Task: estimate the r²SCAN result for La2(SO4)3 (space group R-3c).
Answer: main component Vzz of the EFG tensor at La 2.83 ×10²¹ V/m², asymmetry parameter of the electric field gradient at La 0.00, magnitude of CQ(La) 14.1 MHz, La NQR frequency ν_NQR (highest line) 3.02 MHz, main component Vzz of the EFG tensor at S 0.32 ×10²¹ V/m² and asymmetry parameter of the electric field gradient at S 0.06

Q: What does r²SCAN give for La4Mg3Ir2 (space group P2/m)?
A: The shear modulus G is 20.8 GPa, the E-modulus is 53.6 GPa, the Poisson's ratio σ is 0.29, the mass per unit volume is 6.66 g cm⁻³, the K is 41.5 GPa and the universal elastic anisotropy (AU) is 0.35.

Q: What does r2SCAN+rVV10 give for BaHfSe3 (space group P-1, No. 2)?
A: The E_f is -1.90 eV per atom.

Q: What does r²SCAN give for La6Au5In (space group Immm, No. 71)?
A: The E_f is -0.80 eV per atom.

Q: What does r²SCAN give for BaCo4Sn12 (space group Im-3, No. 204)?
A: The 5p orbital population per Sn atom (occupied states) is 2.6 and the centre of gravity of the occupied Sn 5p states with respect to the Fermi energy is -2.70 eV.

Q: What does r²SCAN give for YRuO4 (space group P21/c) (remark: elastically unstable)?
A: The mass per unit volume is 5.88 g cm⁻³.

Task: estimate the r2SCAN+rVV10 shifted to the HSE06 gap result for C18H15AlCl3P (space group P-1, No. 2).
Answer: refractive index at 589 nm at 36° to the c axis 1.75, principal refractive index at 589 nm (44° from a) 1.83 and principal refractive index at 589 nm (46° from a) 1.88

Q: What does r2SCAN+rVV10 shifted to the HSE06 gap give for GaSeCl (space group Pnnm)?
A: The n∞ is 2.21, the high-frequency dielectric constant is 4.88, the RI at 589 nm is 2.30, the optical anisotropy Δn in the long-wavelength limit is 0.133, the birefringence at 589 nm is 0.173 and the Abbe value is 17.